Calculated properties

Q: What does LDA give for Pd2Ge (101) [I4/mmm, #139] (13.3 Å thick) (remark: doubtful: it includes the strain energy of another functional's geometry)?
A: The surface energy is 1.13 J/m².